Simulation summary

An H atom (of a hydroxyl; nearest O at 0.965 and 2.32 Å; its O has Zn at 1.97 Å (which has 4 O), Zn at 2.05 Å (5 O)) at interstitial H (charge -1; as a hydroxyl; nearest metals Zn at 2.3 Å, Zn at 2.5 Å, Ga at 2.6 Å, Zn at 2.6 Å and Ga at 2.7 Å) in InGaZnO4 in the amorphous state was studied in r²SCAN (remark: such values missed their lab check, which had only other elements; a learned potential made the glass; metals trap two of the electrons, and in HSE06 such forms are almost never as stable as charge +1), where its C_Q (e²qQ/h) of ²H equals 0.300 MHz and its quadrupolar asymmetry equals 0.06.